With r2SCAN+rVV10, we obtain for a 4-layer stack of InSe in AbbA BccB AbbA BccB stacking (atomic planes listed from the bottom, A/B/C for anions and a/b/c for cations) (remark: not checked against measurements) a projected weight of the lowest-energy conduction band state on layer 1 from the bottom of 20 %, a projected weight of the lowest-energy conduction band state on layer 2 from the bottom of 31 %, a projected weight of the lowest-energy conduction band state on layer 3 from the bottom of 29 % and a projected weight of the lowest-energy conduction band state on layer 4 from the bottom of 20 %.